Simulation summary

Task: estimate the PBE result for a (11-20)-oriented rhombohedral ordered Ga0.6Al0.4P0.4As0.6 surface [R3m] (8.0 Å slab).
Answer: surface energy σ 0.66 J/m²